First-principles data

La₂AgRuO₆ (Pnnm); r2SCAN; density: 6.36 g/cm^3; cohesive energy (E_coh): 5.69 eV/atom
PbFCl-type EuBrF (P4/nmm); r2SCAN; density: 6.45 g/cm^3; energy above the lowest-energy combination of other phases: -60 meV atom⁻¹; cohesive energy (E_coh): 4.75 eV/atom
Rb₂Ni₃Se₄ (Fddd); r2SCAN; density: 4.90 g/cm^3; energy above the lowest-energy combination of other phases: -53 meV atom⁻¹; cohesive energy (E_coh): 3.60 eV/atom
LiLaTe₂ (R3̄m); r2SCAN+rVV10; density: 5.29 g/cm^3; energy above the lowest-energy combination of other phases: 33 meV atom⁻¹; cohesive energy (E_coh): 4.30 eV/atom
HfTiO₄ (I4₁/a); r2SCAN; density: 7.57 g/cm^3; energy above the lowest-energy combination of other phases: 19 meV atom⁻¹; cohesive energy (E_coh): 7.28 eV/atom; vs expt.: HfTiO4 (Pbcn): density 7.21 g/cm³
K2Ga3 (I4/mmm); r2SCAN+rVV10; density: 3.57 g/cm^3; energy above the lowest-energy combination of other phases: -28 meV atom⁻¹; cohesive energy (E_coh): 2.42 eV/atom
Cs₂HgMnCl₆ (Fm3̄m); r2SCAN+U; density: 4.28 g/cm^3
U₂BN (Cmcm); r2SCAN; density: 13.93 g/cm^3; energy above the lowest-energy combination of other phases: 221 meV atom⁻¹; cohesive energy (E_coh): 6.24 eV/atom; density of states at the Fermi level: 0.90 per eV per atom
CuSb (P63/mmc); r2SCAN+rVV10; density: 8.10 g/cm^3; energy above the lowest-energy combination of other phases: 31 meV atom⁻¹; cohesive energy (E_coh): 3.43 eV/atom; density of states at the Fermi level: 0.44 per eV per atom
LiBaP (P6̄m2); r2SCAN+rVV10; density: 3.86 g/cm^3; energy above the lowest-energy combination of other phases: 39 meV atom⁻¹; cohesive energy (E_coh): 3.54 eV/atom
CuFe₄VO₈ (C2/m); r2SCAN+U; density: 5.21 g/cm^3; energy above the lowest-energy combination of other phases: 69 meV atom⁻¹; density of states at the Fermi level: 0.16 per eV per atom
Sr₂N₂(CN₂) (C2/m), no spin; r2SCAN; density: 3.51 g/cm^3; cohesive energy (E_coh): 5.07 eV/atom; density of states at the Fermi level: 0.451 per eV per atom